First-principles data

Crystal, Space group, Case, Method, Remark, Result
amorphous gallium zinc oxide with an atomic Ga:Zn ratio of 1:1, -, "O atom (bonded to 4 Zn at 1.95 to 2.04 Å), pristine, quenched model 7", HSE06 on r²SCAN geometries, such values missed their lab check; a learned potential made the glass, C_Q(¹⁷O) -3.04 MHz
NiI2 on the Al-terminated (100) surface of NiAl, -, -, detailed balance with unit sticking on r²SCAN+rVV10//rev-vdW-DF2, the same calculation in rev-vdW-DF2 missed its lab check on binding energies, log10 of the desorption rate constant in s⁻¹ at 200 °C -39.0; log10 of the desorption rate constant in s⁻¹ at 300 °C -29.2; log10 of the desorption rate constant in s⁻¹ at 400 °C -22.3
fluorinated rutile SnO2 (110) facet with 9.3 × 10¹⁴ F atoms/cm², -, "reaction Sn(C2H5)3* + F* → Sn vacancy + SnF(C2H5)3(g) at a top Sn atom (originally bonded to 5 O and 1 F), 1.29 nm² supercell", r²SCAN+rVV10, not checked against measurements; a state may be metastable; sensitive to the slab's thickness, etch product desorption energy 2.48 eV
ordered AlSb0.5As0.5, P-4m2, "interstitial molybdenum atom, ordered phase of the alloy", HSE06, a lower state may be missing; a further charge may be stable; this method missed its lab check, lowest stable defect charge state 0.00 e